First-principles data

Crystal, Symmetry, System, Theory, Remark, Electron band mass [m_0]
cubic double perovskite Ba₂CaMoO₆, -, -, r2SCAN, doubtful, 0.90
Cu2GaAlO4, Pnnm, -, PBE, -, 0.53
ordered CsBr₀.₅I₀.₅, P4/mmm, -, PBE+SOC, -, 0.30
InAlGa₂AsPSb₂, Cm, -, PBEsol, -, 0.04
GeBi2Te4, R3m, -, r²SCAN+rVV10, doubtful, 0.15
MoW3Se6Te2, -, sheet, r2SCAN, -, 0.42
BiSbSe2Te, R-3m, -, PBE+D3(BJ), -, 0.12
Sr₄Hf₂ZrTiO₁₂, P4/m, -, PBE, -, 0.76